Calculated properties

When AgNO2 (silver(I) nitrite) [Imm2] is calculated with optB88-vdW, the calculated E_gap is 1.21 eV.
When the (001) surface of Au [Fm-3m] (8.2 Å film) is calculated with PBE+D3, the electronic density of states near the Fermi level (within about 0.2 eV) is 0.234 states/eV per atom.
We ran DFT (PBE) on CoNiGeSi [Pmc21] and found that its lattice parameter a is 3.277 Å, its unit-cell edge length b is 5.899 Å, its unit-cell parameter c is 5.281 Å, its ρ_calc is 7.102 g cm⁻³, its avg. NN distance rNN is 2.309 Å and its minimum atomic pair distance r_min is 2.294 Å.
When the rock-salt hafnium(IV) carbide(110) surface (19.4 Å thin film) is calculated with DFT-LDA, the electronic density of states near the Fermi level (within about 0.2 eV) is 0.266 states/eV per atom.
We ran PET-OMAD-S (machine-learned potential) on AlGa4P2As3 [Cm] and found that its isotropic shear modulus μ (Hill approximation) is 39.56 GPa, its Hill-averaged Young's modulus is 100.1 GPa, its maximum zone-centre phonon frequency ω_max of the modelled cell is 411.9 cm^-1, its Poisson's ratio (Hill) is 0.265, its empirically estimated Vickers hardness is 5.974 GPa and its aggregate compressional wave velocity VP is 5.222 km s⁻¹.
We ran MACE-MPA-0 (machine-learned potential) on TiZrCa2O6 [I4/m] and found that its average volume per atom is 12.6 A^3/atom.
When BiNbCl [P3m1] is calculated with r2SCAN meta-GGA, the electronic density of states near the Fermi level (within about 0.2 eV) is 0.521 states/eV per atom and the average band velocity magnitude at EF is 4.627 10⁵ m/s.
When a sheet of GaInS2 [P-3m1] (1 ML) is calculated with PBE+D3(BJ) (remark: doubtful), the E_vac − E_CBM is 4.54 eV.